Computed values

TiZrTe4 (space group P2/m, #10) (+1.2% equibiaxial strain in (100)) was studied in rVV10, where its lowest optical-branch frequency at the BZ center (negative for an imaginary mode) equals 64.09 cm-1. Zr2Ge (space group I4/mcm, #140) was studied in GGA-PBEsol, where its lowest optical-branch frequency at the BZ center (negative for an imaginary mode) equals 130.6 cm-1 and its electron mean free path (EMFP) at 300 K equals 8.852 nm. CoZrMg (space group Cmcm, #63) was studied in PET-OMat-S (machine-learned potential), where its lowest optical-branch frequency at the BZ center (negative for an imaginary mode) equals 91.88 cm-1. GaNbTiHf (space group P4mm, #99) was studied in GGA-PBEsol, where its lowest optical-branch frequency at the BZ center (negative for an imaginary mode) equals 132.2 cm-1.